Simulation summary

Compound; Symmetry; Theory; Theoretical least direct gap [eV]
orthorhombic CsAsCl4; Pbcm; HSE; 4.29